{"compound": "InS", "system": "2D sheet", "method": "PBEsol", "average in-plane Young's modulus of the sheet [N/m]": 28.08}
{"compound": "ordered Hf0.25Zr0.25Ti0.5O2", "space_group": "C2/m", "system": "+1% biaxial strain in the (100) plane, other dimensions held", "method": "PBEsol", "calculated Eg (direct) [eV]": 2.098}
{"compound": "Tl2AuInCl6", "space_group": "P-3m1", "method": "HSE06", "calculated Eg (direct) [eV]": 3.528}
{"compound": "ordered W0.5Mo0.5S2", "space_group": "P-6m2", "system": "+1% biaxial strain in the (0001) plane", "method": "MACE-MPA-0+D3(BJ) (machine-learned potential)", "V/N [A^3/atom]": 18}
{"compound": "rhombohedral Sb2Se3", "space_group": "R-3m", "method": "vdW-DF2", "lowest Γ-point phonon frequency excluding acoustic modes (imaginary reported as negative) [cm^-1]": 32.48}
{"compound": "TiSiO4", "space_group": "Cmmm", "method": "MS2", "directionally averaged hole effective mass (harmonic mean) [m_0]": 1.833}
{"compound": "Fe2Co3Pt3", "space_group": "P-4m2", "system": "-1.2% uniaxial strain along [001]", "method": "PBEsol", "magnetic moment per atom [Bohr magnetons per atom]": 1.5}
{"compound": "cubic SrHfO3", "system": "at 3 GPa", "method": "BLYP", "me* [m_0]": 0.50}